| Crystal | System | Theory | Remark | Energy gained on bringing a Hf vacancy from far away to a neighbouring site [eV] |
|---|---|---|---|---|
| Au atom occupying an Hf site in amorphous Hf41Si11N48 | arithmetic mean over sites | RPBE on r²SCAN geometries | not checked against measurements; a learned potential made the glass; some hops differ from the host atom's; sites were chosen for an easy hop of the host's atom | -0.45 |